We ran transition-state theory on rev-vdW-DF2//r2SCAN+rVV10 (no better than guessing on published processes) on the initial uptake of bis(acetylacetonato)dioxomolybdenum with no inhibitor on clean W(110) vs. a-Si<sub>3</sub>N<sub>4</sub>, σ(NH<sub>2</sub>) = 4.3 nm⁻², σ(NH) = 4.3 nm⁻² (precursor pressure of 10 Pa) (remark: this method missed its lab check on sticking probabilities; first steps on ideal surfaces, not a film's selectivity; one patch of a glass that a learned potential made; the slab has a lower form; this approach missed its lab check on selectivity; uptake on Si3N4 may be too low; uptake on W(110) may be too high) and found that its log10 of the uptake rate on W(110) over that on Si3N4 (150 °C) is 3.0, its log10 of the uptake rate on W(110) over that on Si3N4 (250 °C) is 3.8 and its log10 of the uptake rate on W(110) over that on Si3N4 (350 °C) is 4.2.